Simulation summary

## bismuth triselenide (space group P21/m)
PBEsol0 results
computed Eg (direct): 2.084 eV
median optical transition energy: 3.903 eV
lab value: Bi2Se3 (tetradymite, R-3m): band gap = 0.27 eV (298 K)

## Au2 V1 (space group Cmcm), +2.4% biaxial strain in the (010) plane
DFT-r2SCAN results
net magnetic moment μ: 0.00 μB/atom